| compound | system | functional | remark | mean absolute ⁷¹Ga NQCC (C_Q) over all Ga nuclei [MHz] | average absolute ⁷¹Ga NQCC (C_Q) across the 23 sites bonded to 4 O atoms [MHz] |
|---|---|---|---|---|---|
| amorphous InGaZnO4 of low density (5.24 g/cm³) | 24 Ga atoms, defect-free, quenched sample 5 | LAK on r2SCAN geometries | such values missed their lab check; a learned potential made the glass | 14.8 | 14.9 |